[r²SCAN] Cr1 Cu1 Pd3 (space group C2/c): average Bader volume per Cr atom = 10.7 Å^3, average Bader volume per Pd atom = 16.2 Å^3, average Bader volume per Cu atom = 11.7 Å^3
[r²SCAN] Na2Pt3Ga (space group R-3m): average Bader volume per Na atom = 8.3 Å^3, average Bader volume per Pt atom = 24.4 Å^3, average Bader volume per Ga atom = 14.3 Å^3
[r²SCAN+rVV10] Bi1 Ga1 Se3 (space group P2_1/m): average Bader volume per Bi atom = 25.4 Å^3, average Bader volume per Ga atom = 14.8 Å^3, average Bader volume per Se atom = 35.8 Å^3
[r²SCAN] NbMn3B2 (space group P6/mmm): average Bader volume per Nb atom = 14.3 Å^3, average Bader volume per Mn atom = 10.4 Å^3, average Bader volume per B atom = 9.5 Å^3
[r²SCAN+U] hexagonal FeInO3: average Bader volume per Fe atom = 8.6 Å^3, average Bader volume per In atom = 11.6 Å^3, average Bader volume per O atom = 13.0 Å^3
[r²SCAN] Ba1 Ca1 Si1 (space group P4/nmm): average Bader volume per Ba atom = 33.5 Å^3, average Bader volume per Ca atom = 16.0 Å^3, average Bader volume per Si atom = 51.8 Å^3
[r²SCAN+U] CrHfTiO6 (space group P42nm): average Bader volume per Cr atom = 6.9 Å^3, average Bader volume per Hf atom = 9.8 Å^3, average Bader volume per Ti atom = 6.9 Å^3, average Bader volume per O atom = 12.3 Å^3
[r²SCAN] O6 Ra1 Te2 (space group Cmcm): average Bader volume per Ra atom = 28.4 Å^3, average Bader volume per Te atom = 12.2 Å^3, average Bader volume per O atom = 14.0 Å^3
[r²SCAN] Al1 C1 Cr1 Ti1 (space group P6_3mc): average Bader volume per Ti atom = 9.8 Å^3, average Bader volume per Cr atom = 11.3 Å^3, average Bader volume per Al atom = 17.9 Å^3, average Bader volume per C atom = 11.0 Å^3
[r²SCAN] RbWSbO6 (space group Ima2): average Bader volume per Rb atom = 28.8 Å^3, average Bader volume per W atom = 8.7 Å^3, average Bader volume per Sb atom = 8.7 Å^3, average Bader volume per O atom = 14.9 Å^3
[r²SCAN+rVV10] Ba1 Mg1 Se4 Sr2 (space group Cmcm): average Bader volume per Ba atom = 29.2 Å^3, average Bader volume per Sr atom = 19.3 Å^3, average Bader volume per Mg atom = 6.5 Å^3, average Bader volume per Se atom = 42.3 Å^3
[r²SCAN] ZrTa4Ru5 (space group P4/mmm): average Bader volume per Zr atom = 14.3 Å^3, average Bader volume per Ta atom = 13.3 Å^3, average Bader volume per Ru atom = 18.8 Å^3
[r²SCAN+rVV10] C17H14ClFN2O (space group P-1): average Bader volume per C atom = 9.8 Å^3, average Bader volume per H atom = 6.3 Å^3, average Bader volume per O atom = 18.2 Å^3, average Bader volume per N atom = 12.5 Å^3, average Bader volume per Cl atom = 30.0 Å^3, average Bader volume per F atom = 15.4 Å^3
[r²SCAN] Ba2 Sr1 Zn6 (space group P6/mmm): average Bader volume per Ba atom = 29.3 Å^3, average Bader volume per Sr atom = 21.9 Å^3, average Bader volume per Zn atom = 27.4 Å^3
[r²SCAN] Ca1 Fe1 Ir1 Si2 (space group I-4m2): average Bader volume per Ca atom = 12.6 Å^3, average Bader volume per Fe atom = 13.2 Å^3, average Bader volume per Ir atom = 24.3 Å^3, average Bader volume per Si atom = 15.6 Å^3
[r²SCAN] Co6Sn5B2 (space group P-62m): average Bader volume per Co atom = 12.2 Å^3, average Bader volume per Sn atom = 18.5 Å^3, average Bader volume per B atom = 7.4 Å^3